DFT results

Calculations on K2LiVF6 in Fm-3m with r2SCAN+U (remark: the magnetic order is undecided) yield a net moment of 0.20 μB/atom. With r2SCAN+rVV10, we obtain for Pb₂OF₂ in C2/c a net moment of 0.00 μB/atom. With r²SCAN, we obtain for TmTl in Pm3̄m (remark: 4f moments left out) a net moment of 0.00 μB/atom. With r2SCAN+rVV10, we obtain for Bi₂Te₅O₁₃ in P1̄ a net moment of 0.00 μB/atom. Calculations on La₃InAl₂H₁₈ in P3̄ with r²SCAN yield a net moment of 0.00 μB/atom. Calculations on LiCoSe₂ in P3̄m1 with r²SCAN yield a net moment of 0.00 μB/atom. Calculations on CaLaPd in Pnma with r²SCAN yield a net moment of 0.00 μB/atom. With r²SCAN, we obtain for ScBeSi in P4/nmm a net moment of 0.00 μB/atom.